Calculated properties

| formula | space group | theory | electron effective mass [mₑ] |
|---|---|---|---|
| BeZnSi2Sb4 | I-4 | r2SCAN+SOC | 0.36 |
| Sr2PtSe | P4/mmm | TASK | 0.26 |
| MgHgZn2Se4 | P3m1 | DFT (PBEsol) | 0.06 |
| Cs5HBr2F2 | C2/m | r2SCAN meta-GGA | 0.76 |